Cs [Im-3m] by r²SCAN → lattice constant a 6.248 Å, density 1.809 g/cm³, mean distance to the nearest neighbour 5.411 Å, shortest distance from Cs to another atom 5.411 Å; vs experiment: a = 6.05 Å (bcc), density 1.9 g/cm³
TiSiC2 [Cm], -1.6% (001) biaxial strain by HSEsol → computed smallest direct gap 1.705 eV
ordered Hf0.5Zr0.25Ti0.25S2 [P2/m] by PBE+D3(BJ) (remark: doubtful) → mean electron mass 0.59 m_e
Nb6NiZn [Pm-3] by GGA-PBE → computed band gap 0.0 eV
Hf2CoCu [P4/mmm], in the unit cell of Ti2CoCu by GGA-PBEsol → mean distance to the nearest neighbour 2.580 Å, mean distance from the Hf site to its 8 nearest neighbours 2.580 Å
sphalerite (zinc sulfide) by HSE06@PBE → computed smallest direct gap 3.313 eV; vs experiment: band gap 3.6 eV (sphalerite)
ScZnAlO4 [R3m], (0001) biaxial strain, ε∥ = -3%, ε⊥ = 0 by GGA-PBEsol → mean distance to the nearest neighbour 1.890 Å, shortest distance from O to its first shell of neighbours 1.802 Å, longest distance from O to its first shell of neighbours 2.086 Å
Bi4Sb [I4/mmm] by PET-OMAD-S (machine-learned potential) (remark: without LO-TO splitting) → top optical phonon 75 cm-1